Calculated properties

* cubic diamond (C), substitutional Zr, 1 × 10²⁰ neutral defects per cubic centimeter: r²SCAN + T-matrix and Boltzmann transport (remark: this method missed its lab check) mean defect scattering rate of 4 THz phonons 8.6 ns⁻¹, mean defect scattering rate of 6 THz phonons 94 ns⁻¹, mean defect scattering rate of 8 THz phonons 460 ns⁻¹, mean defect scattering rate of 12 THz phonons 88 ns⁻¹, mean defect scattering rate of 16 THz phonons 160 ns⁻¹, mean defect scattering rate of 24 THz phonons 150 ns⁻¹
* electron-impact fragmentation of ZrF(NH2) gas into the cation Zr(NH2)⁺ and the atomic anion F⁻: CCSD(T)//ωB97X-D3(BJ) (remark: not checked against measurements; a ground state's spin is unsure) reaction threshold energy from thermochemistry at 0 K 9.43 eV
* polar orthorhombic Hf0.5Zr0.5O2 (space group 29) with cation-site Ga at 12.5% and compensating O vacancies on 3.12% of the O sublattice, stress-free, Hf14Zr14Ga4O62 SQS supercell, one configuration: HSE (remark: not checked against measurements; the polar phase is strongly distorted) a-axis lattice constant 5.265 Å, unit-cell edge b 5.023 Å, c lattice parameter 5.070 Å
* α-quartz SiO2, Cr substitutional on Si, net magnetization 1 μB (q = +1), 2 μB (q = 0): r²SCAN (remark: such energies were too low in their lab check) vertical luminescence energy for conduction-band electron capture, initial defect charge +1 4.31 eV, optical ionization energy (vertical) for electron detrapping from charge 0 6.34 eV, vertical emission energy for recombination of a valence band hole with the defect in charge state 0 0.27 eV, vertical excitation energy from the VBM to the defect level, initial charge state +1 2.29 eV
* bare (0001) face of ruthenium, reaction Ru(chd)(CO)3 → Ru(chd)(CO)2* + CO* (Ru(chd)(CO)3 = tricarbonyl(1,3-cyclohexadiene)ruthenium) at a full inhibitor layer of trimethoxy(propyl)silane (bound by Si(nPr)(OMe)3 → SiC6H15O3* + ½ H2; 1.9 per nm²), 1.57 nm² supercell: r²SCAN+rVV10 (remark: not checked against measurements; the inhibitors move aside, over an unknown barrier) energy change of reaction from isolated reactants to adsorbed products -2.53 eV
* fluorinated wurtzite ZnO(10-10), with 11.9 F per nm², ligand transfer F* + AlCl(CH3)2 → Cl* + AlF(CH3)2, which hands Cl to a top Zn atom (originally bonded to 4 F and 1 O), 1.34 nm² cell: rev-vdW-DF2//r²SCAN+rVV10 (remark: r2SCAN+rVV10 missed its lab check on barriers; a higher saddle may lie on the way; a lower path may exist; the surface is metastable, as it has a lower form) intrinsic activation energy (relative to the adsorbed reactant) 0.31 eV, saddle-point energy relative to the separated reactants -1.38 eV, reverse activation barrier relative to the adsorbed products 0.82 eV, overall barrier including desorption (largest rise from any state to a later one) 1.40 eV
* free pair of neutral bromine and niobium atoms, lowest-lying state found, unrestricted orbitals: scalar-relativistic Hartree-Fock (remark: unlike r2SCAN's) net number of unpaired electrons at 1.1 Å 2, net number of unpaired electrons at 1.2 Å 6, net number of unpaired electrons at 1.3 Å 4, net number of unpaired electrons at 1.4 Å 2, net number of unpaired electrons at 1.5 Å 2, net number of unpaired electrons at 1.6 Å 4
* reaction Ni(Me-amd)2* → Ni(Me-amd)* + Me-amd* on Al/Ni-terminated NiAl(110), Me-amd: N,N'-dimethylacetamidinate: rev-vdW-DF2 (remark: the saddle has no imaginary mode on a rigid slab) r(Ni···N) of the scissile bond in the transition structure 3.11 Å, transition-state net Bader charge of the adsorbate -2.17 e, ZPE correction to Ea,fwd -0.01 eV
* otherwise H-covered 4H-SiC(0001) with bilayer steps, reaction NH3(g) → NH2* + H* (dissociative adsorption) at two neighbouring atoms of a step's edge (bare C and bare C), 2.62 nm² cell: RPBE//r²SCAN+rVV10 (remark: r2SCAN+rVV10 missed its lab check on barriers; a spin crossing wasn't calculated) activation barrier from the adsorbed state 0.19 eV, ΔETS with reactants at infinite separation as reference -0.43 eV, Ea,rev 1.76 eV
* InP [F-43m], (111) biaxial tension, equal in-plane strains, zero out-of-plane normal stress: r²SCAN volume strain εV at 24% in-plane biaxial strain 39.3 %, volume strain εV at 26% in-plane biaxial strain 43.0 %
* originally adsorbate-free Si(111) in the (2×2) adatom/rest-atom reconstruction, with 15.6 H nm⁻² added by adsorption, 1.53 nm² surface cell: r²SCAN+rVV10 (remark: a rebuilt layer, which a real surface needn't reach) mean q_Bader(Si) before modification, lifted surface Si bonded to 3 added H atoms 0.05 e, mean Bader charge after the modification, lifted surface Si bonded to 3 H of the added atoms 2.06 e, ⟨d_Si–Si⟩ of intact back bonds prior to surface modification (lifted surface Si bearing 3 added H) 2.354 Å, Si–Si distance following modification, averaged over the intact back bonds of a lifted surface Si carrying 3 added H 2.347 Å
* gaseous MoCpF, name: (cyclopentadienyl)fluoromolybdenum: B2GP-PLYP-D3(BJ)//ωB97X-D3(BJ) (remark: the singlet is spin-contaminated, so the true gap is probably about twice this) Eel(S = 0) − Eel(S = 1) 0.20 eV
* PH3(ads) on Mo3Si(110) with Si termination: rev-vdW-DF2 adsorption-induced change in zero-point energy 0.1 eV, net charge of the adsorbed species by Bader analysis 0.02 e, Δφ on adsorption at 1.35 nm² per adsorbate -0.35 eV, highest adsorbate normal-mode frequency (harmonic approximation) 2325 cm⁻¹
* intermediate IM1 of aqueous-phase Si-N bond hydrolysis facilitated by H3PO4 in the Si3N4 model cluster Si(NH2)2(OH)-N(SiH3)2, 3 further explicit waters, etchant at 1 mol/L, associative path; at this point: adduct: B3LYP-D4/C-PCM distance between the central Si and the leaving N 1.757 Å
* wurtzite Al0.75Sc0.25N with 4.17% Ca on the cation sublattice and 4.17% O on the anion sublattice, stress-free, Al34Sc12Ca2N46O2 SQS supercell, one configuration: r²SCAN+rVV10 (remark: this method missed its lab check) electromechanical coupling coefficient k_t² 16.1 %
* first intermediate in the aqueous cleavage of the Si-O bond of Si(OH)3-OB(OH)3⁻ (a cluster model of borosilicate glass) by F⁻, 3 further explicit waters, etchant at 1 mol/L, associative path; at this point: adduct: B3LYP-D4/C-PCM (remark: continuum solvation is poor at so high a charge) distance between the central Si and the leaving O 1.630 Å, new Si–F bond length 1.884 Å, angle of the new bond relative to the bond to the leaving group 90 deg